CuPd5As in P4/mmm, #123, Ge substitutional on As, 1-in-4 replacement / r²SCAN / substitution energy -0.02 eV
NiV3Ta2 in R-3m, #166, Mn substitutional on Ta, 1-in-8 replacement / r²SCAN (remark: doubtful: it includes the strain energy of another functional's geometry) / substitution energy 0.76 eV
Mn2WSi in P4/mmm, #123, As substitutional on Si, 1-in-8 replacement / HSE (remark: doubtful: it includes the strain energy of another functional's geometry) / substitution energy 1.21 eV
WAl12 in Im-3, Si substituting for W, 1 in 4 / PET-OMat-S (machine-learned potential) / substitution energy 2.40 eV
Cu5Ag2Ni in Pmmm, #47, Li substitutional on Cu (next to 2 Ag and 10 Cu), 1-in-20 replacement / DFT-LDA (remark: doubtful: it includes the strain energy of another functional's geometry) / substitution energy -0.34 eV
SnPb4S3Se2 in Imm2, #44, Ag substitutional on Pb (site 4 of 4), 1-in-12 replacement / MS1 (remark: doubtful: it includes the strain energy of another functional's geometry) / substitution energy 1.32 eV
Zn4RuHf5 in P4/mmm, #123, Zr substitutional on Hf (site 1 of 3), 1-in-20 replacement / WC (remark: doubtful: it includes the strain energy of another functional's geometry) / substitution energy -0.11 eV
CaZnPtGe2 in I-4m2, Ti substituting for Ca, 1 in 5 / r2SCAN+SOC (remark: doubtful: it includes the strain energy of another functional's geometry) / substitution energy 2.17 eV
wurtzite MgSe, Ge substitutional on Se, 1-in-24 replacement / GGA-PBEsol / substitution energy 4.84 eV
ZrTiPd2Cu2In2 in P-4m2, Pb substituting for In (14-fold site), 1 in 8 / r2SCAN+rVV10 / substitution energy 0.70 eV
stannite CdCu2GeSe4 in I-42m, #121, Sb substitutional on Ge, 1-in-4 replacement / r²SCAN / substitution energy 1.08 eV
Mo2CaO4 in Imma, #74, Cr substitutional on Mo, 1-in-8 replacement / HSE / substitution energy -1.57 eV
orthorhombic PdSe2 in Pbca, Re substituting for Pd, 1 in 8 / r2SCAN+SOC (remark: doubtful: it includes the strain energy of another functional's geometry) / substitution energy 0.35 eV
ZrNa2Ge2O7 in P-1, #2, S substitutional on O (site 4 of 7), 1-in-14 replacement / r²SCAN / substitution energy 2.56 eV
Nb4Ba3KO12 in P4/mmm, #123, N substitutional on O (site 3 of 3), 1-in-24 replacement / SCAN+rVV10 (remark: doubtful: it includes the strain energy of another functional's geometry) / substitution energy 2.94 eV
Mg3N2 in Ia-3, Pt substituting for Mg, 1 in 24 / r²SCAN / substitution energy 3.92 eV
B2 RuTi, As substitutional on Ti, 1-in-16 replacement / GGA-PBEsol / substitution energy 0.72 eV
ZnCrSF5 in P1, #1, Hg substitutional on Zn (4-fold site), 1-in-4 replacement / HSE / substitution energy 2.56 eV
Ru2Y2O7 pyrochlore, Sn substitutional on Y, 1-in-8 replacement / GGA-PBEsol (remark: doubtful: the cells may be in different spin or electronic states, so their differences needn't come from the stated change) / substitution energy 5.36 eV
LaCuO3 in R-3c, Lu substituting for La, 1 in 8 / MS1 (remark: doubtful: it includes the strain energy of another functional's geometry) / substitution energy 0.75 eV
ScS in P6_3/mmc, #194, In substitutional on Sc, 1-in-16 replacement / SOGGA / substitution energy 4.37 eV
Heusler Co2MnGa in Fm-3m, Pd substituting for Mn, 1 in 8 / GGA-PBEsol / substitution energy 0.75 eV
ferroelectric TaLiO3, Ca substitutional on Li, 1-in-8 replacement / AM05 (remark: doubtful: it includes the strain energy of another functional's geometry) / substitution energy -0.74 eV
AlTi3C2 MAX phase, Fe substitutional on Al, 1-in-8 replacement / PET-OMat-S (machine-learned potential) / substitution energy 1.75 eV